First-principles data

The (010) facet of Sr3In2As4 (strontium indium arsenide) (C2/m, No. 12) (8.7 Å thin film) was studied in GGA-PBEsol, where its calculated band gap equals 0.48 eV.

Tl3InSc4O8 (thallium indium scandium oxide) (Pm, No. 6) was studied in HSE06 hybrid DFT, where its density equals 5.964 g/cm³, its mean distance to the nearest neighbour equals 2.117 Å, its lattice constant a equals 5.575 Å, its lattice constant b equals 6.127 Å, its lattice constant c equals 8.442 Å and its β of the conventional cell equals 90.67 °.

Within r2SCAN meta-GGA, intermetallic Pt4NiCu11 (Fmmm, No. 69) is found to have a lattice constant a of 7.356 Å, a lattice constant b of 7.358 Å and a lattice constant c of 14.69 Å.

Within SevenNet-0 (machine-learned potential), Sn2SbSe4 (Fdd2) is found to have a formation energy of -0.34 eV per atom.

Within GGA-PBEsol, the (100) facet of LaNi2BiSb (lanthanum nickel bismuth antimonide) (P4/nmm, No. 129) (9.1 Å thin film) is found to have a calculated band gap of 0.00 eV.

Within r2SCAN meta-GGA, intermetallic AgCuAu2Sn2 (110) (Cmme, No. 67) (10.6 Å thin film) is found to have a work function of 4.38 eV.

Within r2SCAN meta-GGA, a neutral Zr vacancy (VZr) (site 1 of 2) in Zr8ZnN4 (zirconium zinc nitride) (P-1, No. 2) (26-atom supercell, referenced to the pure elements) is found to have a formation energy of 3.30 eV.

intermetallic BaPt2CuGa4 (R-3m, No. 166) was studied in GGA-PBEsol, where its lowest optical phonon at the zone centre (negative if imaginary) equals 41.05 cm⁻¹.

Sn substituting for Si in BaAu2SiSe4 (I222) (1 in 4) was studied in GGA-PBEsol, where its substitution energy equals 0.40 eV.

Within HSE12s, SnCuSbSe3 (010) (P21/m, No. 11) (6.0 Å thin film) (remark: doubtful: it includes the strain energy of another functional's geometry) is found to have a surface energy of 0.28 J/m².

intermetallic AgCu3 (100) (P4/nmm, No. 129) (5.5 Å thin film) was studied in GGA-PBEsol, where its surface energy equals 1.56 J/m².

The (100) surface of CaTi2Ga4 (I4/mmm) (6.8 Å film) was studied in r2SCAN meta-GGA, where its surface energy equals 1.48 J/m².

Within SevenNet-l3i5 (machine-learned potential), Sr8RuIrO12 (strontium ruthenium iridium oxide) (R-3, No. 148) is found to have a volume of 15.2 Å³ per atom.

A neutral O vacancy (VO) in BaSbAsO6 (P312, No. 149) (27-atom supercell, referenced to the pure elements) was studied in SevenNet-l3i5+D3(BJ) (machine-learned potential), where its formation energy equals 3.18 eV.

Within vdW-DF2, a neutral In vacancy (site 1 of 3) in ScInN2 (P4mm) (48-atom cell) (remark: doubtful) is found to have a net spin moment of the cell of 1.095 μB.

Within r2SCAN meta-GGA, substitutional Sb on the Sn site (SbSn) in intermetallic Pd2AgSn2 (P-3m1, No. 164) (1 in every 12 substituted) is found to have a lattice constant a of 4.573 Å, a lattice constant c of 5.469 Å, a mean distance from the doped site to its 5 nearest neighbours of 2.734 Å and a change in volume per atom of 0.130 %.

Within HSE06 hybrid DFT, Ba2MgIrO6 (barium magnesium iridium oxide) (Fm-3m, No. 225) (remark: not the ground state) is found to have a largest spin moment on one atom of 1.607 μB.

Within HISS, CaNbSn (I4/mmm) is found to have a density of states within about 0.4 eV of the Fermi level of 0.460 states/eV per atom.

Within HSE06 hybrid DFT, TiTaNi2Si4 (titanium tantalum nickel silicide) (Pmm2, No. 25) is found to have a bulk modulus of 166 GPa.

Substitutional W on the Mo site (WMo) in Cr3Si-type PtMo3 (1 in every 24 substituted) was studied in HSEsol, where its density of states within about 0.4 eV of the Fermi level equals 0.814 states/eV per atom.

intermetallic SrCa2Zn2 (100) (Cmmm, No. 65) (6.6 Å thin film) was studied in rev-vdW-DF2, where its surface energy equals 0.65 J/m².

intermetallic Zr2TaFe (P4mm, No. 99) was studied in r2SCAN meta-GGA, where its calculated band gap equals 0.00 eV.

Within r²SCAN+SOC, Si substituting for Al in MgAu8Al2 (P-1) (1 in 6) is found to have a density of states within about 0.4 eV of the Fermi level of 0.235 states/eV per atom.

ordered Hf0.25Ti0.75In0.5Al0.5 (I4mm, No. 107) was studied in r2SCAN meta-GGA, where its density of states within about 0.4 eV of the Fermi level equals 0.713 states/eV per atom, its shear modulus (Hill average) equals 64.56 GPa, its Young's modulus (Hill average) equals 162.5 GPa, its energy of mixing from Ti2InAl and Hf2InAl in the P4/mmm structure equals 4.183 meV/atom, its Poisson's ratio (Hill average) equals 0.258 and its longitudinal speed of sound in a polycrystal equals 5.343 km/s.